First-principles data

| crystal | system | method | remark | electromechanical coupling kt² [%] |
|---|---|---|---|---|
| wurtzite AlN doped with 33.3% Sc on the cation sites, with the dopants aligned in continuous columns along the c axis | Al$_{32}$Sc$_{16}$N$_{48}$ supercell, zero stress | DFT-r2SCAN | the same calculation in r2SCAN+rVV10 missed its lab check | 17.2 |
| wurtzite GaN with Mg on 8.33% of the cation sites and Ta on 4.17% of the cation sites | stress-free, one quasi-random Ga42Mg4Ta2N48 cell | DFT (LDA) | not checked against measurements | 2.6 |
| (B, La)-codoped w-AlN with B on 12.5% and La on 12.5% of cation sites | fully relaxed Al$_{36}$B$_6$La$_6$N$_{48}$ supercell, one special quasi-random structure | DFT-HSE06 | the same calculation in r2SCAN+rVV10 missed its lab check | 7.3 |
| (Ca, Zr)-codoped w-AlN with Ca on 8.33% and Zr on 8.33% of cation sites | (0001) thin film under -1% biaxial strain, one quasirandom Al$_{40}$Ca$_4$Zr$_4$N$_{48}$ supercell | DFT (LDA) | the same calculation in r2SCAN+rVV10 missed its lab check | 8.4 |
| wurtzite AlN doped with 16.7% Sc on the cation sites, with the dopants aligned in continuous columns along the c axis | Al$_{40}$Sc$_8$N$_{48}$ supercell, zero stress | r2SCAN+rVV10 | this method missed its lab check | 12.1 |
| Gd-doped wurtzite AlN with Gd on 16.7% of cation sites | (0001) thin film under 0% biaxial strain, one quasirandom Al$_{40}$Gd$_8$N$_{48}$ supercell | DFT-PBEsol | the same calculation in r2SCAN+rVV10 missed its lab check | 8.9 |
| In-doped wurtzite Ga$_{0.75}$Sc$_{0.25}$N with In on 8.33% of cation sites | fully relaxed Ga$_{32}$Sc$_{12}$In$_4$N$_{48}$ supercell, one special quasi-random structure | DFT (LDA) | not checked against measurements | 7.7 |
| wurtzite AlN with Ca on 4.17% of the cation sites and O on 4.17% of the anion sites | fully relaxed Al$_{46}$Ca$_2$N$_{46}$O$_2$ supercell, one special quasi-random structure | DFT-PBEsol | the same calculation in r2SCAN+rVV10 missed its lab check | 8.9 |
| Be-doped wurtzite Zn$_{0.67}$Mg$_{0.33}$O with Be on 16.7% of cation sites | fully relaxed Zn$_{24}$Mg$_{16}$Be$_8$O$_{48}$ supercell, one special quasi-random structure | r2SCAN+rVV10 | not checked against measurements | 11.6 |
| wurtzite Al$_{0.67}$Sc$_{0.33}$N with Zn on 6.25% of the cation sites and compensating vacancies on 2.08% of the N sites | fully relaxed Al$_{29}$Sc$_{16}$Zn$_3$N$_{47}$ supercell, one special quasi-random structure | DFT-PBEsol | the same calculation in r2SCAN+rVV10 missed its lab check | 24.2 |
| In-doped wurtzite Al$_{0.75}$Sc$_{0.25}$N with In on 12.5% of cation sites | fully relaxed Al$_{30}$Sc$_{12}$In$_6$N$_{48}$ supercell, one special quasi-random structure | DFT-PBEsol | the same calculation in r2SCAN+rVV10 missed its lab check | 14.1 |
| (Zn, Si)-codoped w-GaN with Zn on 8.33% and Si on 8.33% of cation sites | (0001) thin film under 0% biaxial strain, one quasirandom Ga$_{40}$Zn$_4$Si$_4$N$_{48}$ supercell | DFT-PBEsol | not checked against measurements | 1.3 |
| Ga-doped wurtzite Al$_{0.67}$Sc$_{0.33}$N with Ga on 16.7% of cation sites | (0001) thin film under -3% biaxial strain, one quasirandom Al$_{24}$Sc$_{16}$Ga$_8$N$_{48}$ supercell | DFT-r2SCAN | the same calculation in r2SCAN+rVV10 missed its lab check | 4.8 |
| wurtzite AlN with Ti on 4.17% of the cation sites and C on 4.17% of the anion sites | fully relaxed Al$_{46}$Ti$_2$C$_2$N$_{46}$ supercell, one special quasi-random structure | DFT-r2SCAN | the same calculation in r2SCAN+rVV10 missed its lab check | 6.6 |
| wurtzite AlN with Mg on 4.17% of the cation sites and Si on 4.17% of the cation sites | stress-free, one quasi-random Al44Mg2Si2N48 cell | DFT (LDA) | the same calculation in r2SCAN+rVV10 missed its lab check | 7.9 |
| AlN in the wurtzite structure | relaxed lattice, no epitaxial constraint | r2SCAN+rVV10 | this method missed its lab check | 6.8 |
| La-doped wurtzite GaN with La on 33.3% of cation sites | (0001) thin film under -2% biaxial strain, one quasirandom Ga$_{32}$La$_{16}$N$_{48}$ supercell | r2SCAN+rVV10 | not checked against measurements; functionals disagree widely | 0.2 |
| Cd-doped wurtzite ZnO with Cd on 41.7% of cation sites | fully relaxed Zn$_{28}$Cd$_{20}$O$_{48}$ supercell, one special quasi-random structure | DFT-r2SCAN | not checked against measurements; the gap is narrow, which makes responses unsure | 10.9 |
| (Ca, Hf)-codoped w-Al$_{0.67}$Sc$_{0.33}$N with Ca on 8.33% and Hf on 8.33% of cation sites | fully relaxed Al$_{24}$Sc$_{16}$Hf$_4$Ca$_4$N$_{48}$ supercell, one special quasi-random structure | DFT-r2SCAN | the same calculation in r2SCAN+rVV10 missed its lab check; functionals disagree widely | 30.0 |
| Y-doped wurtzite GaN with Y on 16.7% of cation sites | (0001) thin film under -2% biaxial strain, one quasirandom Ga$_{40}$Y$_8$N$_{48}$ supercell | DFT-PBEsol | not checked against measurements | 2.2 |
| (Mg, Hf)-codoped w-AlN with Mg on 16.7% and Hf on 16.7% of cation sites | (0001) thin film under -2% biaxial strain, one quasirandom Al$_{32}$Mg$_8$Hf$_8$N$_{48}$ supercell | DFT (LDA) | the same calculation in r2SCAN+rVV10 missed its lab check | 11.9 |
| Gd-doped wurtzite GaN with Gd on 33.3% of cation sites | (0001) thin film under +1% biaxial strain, one quasirandom Ga$_{32}$Gd$_{16}$N$_{48}$ supercell | DFT-PBEsol | not checked against measurements | 10.3 |
| (Be, Sn)-codoped w-AlN with Be on 25% and Sn on 25% of cation sites | fully relaxed Al$_{24}$Be$_{12}$Sn$_{12}$N$_{48}$ supercell, one special quasi-random structure | r2SCAN+rVV10 | this method missed its lab check | 7.0 |
| Y-doped wurtzite Al$_{0.83}$Sc$_{0.17}$N with Y on 16.7% of cation sites | fully relaxed Al$_{32}$Sc$_8$Y$_8$N$_{48}$ supercell, one special quasi-random structure | DFT-HSE06 | the same calculation in r2SCAN+rVV10 missed its lab check | 17.0 |
| wurtzite Zn0.67Mg0.33O with La on 8.33% of the cation sites and compensating vacancies on 4.17% of the cation sites | stress-free, one quasi-random Zn26Mg16La4O48 cell | DFT-HSE06 | not checked against measurements | 8.9 |
| (Zn, W)-codoped w-AlN with Zn on 6.25% and W on 2.08% of cation sites | fully relaxed Al$_{44}$Zn$_3$WN$_{48}$ supercell, one special quasi-random structure | r2SCAN+rVV10 | this method missed its lab check | 7.0 |
| cation-deficient wurtzite GaN with 6.25% of cation sites vacant to compensate Ge on 18.8% of cation sites | fully relaxed Ga$_{36}$Ge$_9$N$_{48}$ supercell, one special quasi-random structure | DFT-HSE06 | not checked against measurements | 1.7 |
| La-doped wurtzite Ga$_{0.75}$Sc$_{0.25}$N with La on 2.08% of cation sites | fully relaxed Ga$_{35}$Sc$_{12}$LaN$_{48}$ supercell, one special quasi-random structure | DFT-HSE06 | not checked against measurements | 7.2 |
| wurtzite GaN with Zn on 8.33% of the cation sites and Hf on 8.33% of the cation sites | (0001) film at 0% biaxial strain, one quasi-random Ga40Zn4Hf4N48 cell | r2SCAN+rVV10 | not checked against measurements | 3.7 |
| wurtzite ZnO with Na on 8.33% of the cation sites and Ga on 8.33% of the cation sites | stress-free, one quasi-random Zn40Na4Ga4O48 cell | r2SCAN+rVV10 | not checked against measurements | 10.3 |
| wurtzite GaN with Be on 6.25% of the cation sites and compensating vacancies on 2.08% of the N sites | fully relaxed Ga$_{45}$Be$_3$N$_{47}$ supercell, one special quasi-random structure | DFT-HSE06 | not checked against measurements | 1.7 |
| (Mg, Hf)-codoped w-AlN with Mg on 8.33% and Hf on 8.33% of cation sites | fully relaxed Al$_{40}$Mg$_4$Hf$_4$N$_{48}$ supercell, one special quasi-random structure | DFT-r2SCAN | the same calculation in r2SCAN+rVV10 missed its lab check | 10.5 |